famatinite (Cu3SbS4), Ni on the Cu site (site 1 of 2), site fraction 1/12 by DFT-PBEsol => density of states within about 0.4 eV of the Fermi level 0.396 states/eV per atom
alpha-cristobalite AlPO4, Zn on the Al site, site fraction 1/4 by MACE-MPA-0+D3(BJ) (machine-learned potential) => substitution energy 5.89 eV